First-principles data

GaSc3O6 (R-3) | HSE06 hybrid DFT | calculated E_gap: 6.26 eV
C12H12AlCl2N (P21) | r²SCAN+rVV10 | calculated E_gap: 3.26 eV
Tl3Cu2PaS6 (C2/m) | HSE06 hybrid DFT | calculated E_gap: 0.45 eV
C4H9Cl3Sn (P2_1/m) | HSE06 hybrid DFT | calculated E_gap: 4.50 eV
RbAs4O6F (P6/mmm) | HSE06 hybrid DFT | calculated E_gap: 4.66 eV
RuNiCsBr6 (P312) | r²SCAN+U+rVV10 | calculated E_gap: 0.60 eV
BeCa2N2 (I4/mmm) | HSE06 hybrid DFT | calculated E_gap: 2.00 eV
YPd14Au (P4/mmm) | r2SCAN meta-GGA | calculated E_gap: 0.00 eV